First-principles data

| Compound | Symmetry | Theory | Result |
|---|---|---|---|
| Ba₃Pd₂Bi₃ | Cmcm, no. 63 | r²SCAN+rVV10 | average Bader volume per Ba atom 29.0 Å3; average Bader volume per Pd atom 26.6 Å3; average Bader volume per Bi atom 36.9 Å3 |
| NiRh₄Ir₅ | P4/mmm, no. 123 | r2SCAN | average Bader volume per Ni atom 9.5 Å3; average Bader volume per Rh atom 12.9 Å3; average Bader volume per Ir atom 15.0 Å3 |
| Sr₂InRuO₆ | P2₁/c, no. 14 | r2SCAN | average Bader volume per Sr atom 15.9 Å3; average Bader volume per In atom 11.0 Å3; average Bader volume per Ru atom 9.7 Å3; average Bader volume per O atom 13.0 Å3 |
| (O2)Bi2F6 | Cmce | r²SCAN+rVV10 | average Bader volume per Bi atom 17.9 Å3; average Bader volume per O atom 12.4 Å3; average Bader volume per F atom 14.6 Å3 |
| Cs₆HF₅ | C2/m, no. 12 | r²SCAN+rVV10 | average Bader volume per Cs atom 36.2 Å3; average Bader volume per H atom 17.3 Å3; average Bader volume per F atom 17.7 Å3 |
| La₃Fe₇Al₂ | R3̄m, no. 166 | r2SCAN | average Bader volume per La atom 21.5 Å3; average Bader volume per Fe atom 17.3 Å3; average Bader volume per Al atom 12.6 Å3 |
| C7H7N2NdO8 | P-1 | r²SCAN+rVV10 | average Bader volume per Nd atom 15.7 Å3; average Bader volume per C atom 7.5 Å3; average Bader volume per O atom 15.7 Å3; average Bader volume per N atom 13.9 Å3; average Bader volume per H atom 3.6 Å3 |
| La₃CTe | Pnma, no. 62 | r²SCAN+rVV10 | average Bader volume per La atom 26.4 Å3; average Bader volume per C atom 19.4 Å3; average Bader volume per Te atom 39.7 Å3 |
| K₃Ac₂BiSe₆ | C2/m, no. 12 | r²SCAN+rVV10 | average Bader volume per K atom 22.0 Å3; average Bader volume per Bi atom 24.6 Å3; average Bader volume per Ac atom 26.0 Å3; average Bader volume per Se atom 41.5 Å3 |
| Ga2GeTe | I-42d | r²SCAN+rVV10 | average Bader volume per Ga atom 19.7 Å3; average Bader volume per Ge atom 26.6 Å3; average Bader volume per Te atom 38.6 Å3 |
| MnPd8Zn2 | C2/m | r2SCAN | average Bader volume per Mn atom 10.9 Å3; average Bader volume per Pd atom 16.0 Å3; average Bader volume per Zn atom 11.1 Å3 |
| β-strontium imide | - | r2SCAN | average Bader volume per Sr atom 18.0 Å3; average Bader volume per N atom 19.6 Å3; average Bader volume per H atom 4.0 Å3 |
| Ba2CuAg | Amm2 | r2SCAN | average Bader volume per Ba atom 34.5 Å3; average Bader volume per Cu atom 32.8 Å3; average Bader volume per Ag atom 36.9 Å3 |
| Pd₈As | I4/mmm, no. 139 | r2SCAN | average Bader volume per Pd atom 14.9 Å3; average Bader volume per As atom 14.9 Å3 |
| CaCu₉In₂ | R3̄m, no. 166 | r2SCAN | average Bader volume per Ca atom 12.7 Å3; average Bader volume per Cu atom 13.8 Å3; average Bader volume per In atom 18.8 Å3 |
| Heusler Pd₂TiSn | Fm3̄m, no. 225 | r2SCAN | average Bader volume per Pd atom 18.9 Å3; average Bader volume per Ti atom 10.4 Å3; average Bader volume per Sn atom 17.9 Å3 |